Calculated properties

## YCo$_2$Sb$_2$ (No. 139)
r²SCAN results
shear modulus: 41.4 GPa
Young's modulus: 110 GPa
Poisson ratio: 0.33
density: 7.76 g/cm³
hydrostatic bulk modulus: 107 GPa
universal anisotropy index: 0.02

## Pd$_5$InGe (No. 123)
r²SCAN results
electrons per atom (filled shells, Ge 4s): 1.4
band centre from the Fermi level (filled shells, Ge 4s): -9.32 eV
electrons per atom (filled shells, Ge 4p): 2.7
band centre from the Fermi level (filled shells, Ge 4p): -3.85 eV

## K2Ca2Ge2O7 (P-31m)
HSE06 results
calculated least direct gap: 5.69 eV
calculated band gap with spin-orbit coupling: 5.62 eV

## ScPd5Au6 (Immm)
r²SCAN results
unscreened plasma energy of free electrons: 5.01 eV
least unscreened plasma energy over polarisations: 4.88 eV
plasmonic quality −ε1/ε2 at 633 nm: 0.23
sunlight absorbed by an opaque piece: 37 %
daylight through a 10 nm film: 25 %
width of hyperbolic range: 0.00 eV

## Ta$_8$Pt (No. 69)
r²SCAN results
elastic constant (C11): 295 GPa
elastic constant (C12): 174 GPa
elastic constant (C13): 161 GPa
elastic constant (C22): 283 GPa
elastic constant (C23): 185 GPa
elastic constant (C33): 334 GPa

## CsTl(BH$_4$)$_2$ (No. 166)
r²SCAN results
nearest neighbours (B–H): 1.23 Å
nearest neighbours (Tl–H): 2.91 Å
nearest neighbours (Cs–H): 3.04 Å

## Pt$_3$AgZn$_6$ (No. 11)
r²SCAN results
nearest neighbours (Pt–Zn): 2.62 Å
nearest neighbours (Ag–Zn): 2.70 Å

## Sc2Co5SnSi2 (P4/mbm)
r²SCAN results
plasma frequency: 2.62 eV
rms Fermi velocity: 3.32 ×10⁵ m/s
resistivity times mean free path: 26.7 ×10⁻¹⁶ Ω m²
lowest plasma frequency: 1.90 eV
highest plasma frequency: 3.66 eV
resistivity times mean free path along best axis: 14.9 ×10⁻¹⁶ Ω m²